When chalcopyrite CuAlS2 [I-42d] (at 8 GPa) is calculated with M08-SO, the calculated smallest direct gap is 5.322 eV. As measured, CuAlS2 (chalcopyrite, I-42d) at ambient pressure has a band gap of 3.5 eV (direct).
When GaIn₃LuN₅ [#160] is calculated with HSE06, the calculated smallest direct gap is 1.239 eV.
When PbIn₂CaBr₆ [#146] (-1.5% uniaxial deformation along [0001]) is calculated with sX-LDA, the calculated smallest direct gap is 3.366 eV.
We ran HSE06 on ordered Cd₀.₅Mg₀.₅S [#31] (-2.4% uniaxial deformation along [001]) and found that its calculated smallest direct gap is 3.094 eV.
When ordered Hg₀.₄Cd₀.₆S₀.₂Se₀.₈ [#44] is calculated with HSE06, the calculated smallest direct gap is 0.803 eV.
When ZnNaP [#194] is calculated with DD-RSH-CAM, the calculated smallest direct gap is 1.956 eV.
We ran WC on CsH2I [Pmmn] (+0.8% biaxial strain in the (001) plane) and found that its calculated smallest direct gap is 4.382 eV.
We ran HSE06 on ordered Cd₀.₂Zn₀.₈S₀.₈Se₀.₂ [#44] (constrained to the MgZn₄S₄Se lattice) and found that its calculated smallest direct gap is 2.760 eV.